Calculated properties

1. barium tin oxide (BaSnO2) [P2_1/c, no. 14]: GGA-PBE formation energy from the elements -2.07 eV atom⁻¹
2. C2GeRe4SiY2 [Amm2, no. 38]: GGA-PBEsol formation energy from the elements -0.40 eV atom⁻¹
3. Al3InN9Sc3Y2 [P31m, no. 157]: PET-OMAD-S (machine-learned potential) formation energy from the elements -1.44 eV atom⁻¹
4. Ta12GaGe3 [Fm-3]: MACE-MPA-0 (machine-learned potential) formation energy from the elements -0.19 eV atom⁻¹